Simulation summary

1. Pd5Cu3 in Cmmm, Au substitutional on Cu (Au(Cu)) (next to 2 Cu and 10 Pd), site fraction 1/12: r2SCAN a 7.496 Å, cell parameter along the b axis 7.740 Å, cell length c 3.839 Å, ⟨d⟩ from the doped site to its 12 NNs 2.749 Å, relative change in volume per atom 1.401 %
2. ordered NbWS3.5Te0.5 in P3m1, Sb substitutional on Nb (Sb(Nb)) (3-fold site), 16.7% Sb doping: r2SCAN+D3(BJ) a 3.252 Å, cell length c 25.69 Å, ⟨d⟩ from the doped site to its 3 NNs 2.467 Å, relative change in volume per atom 0.805 %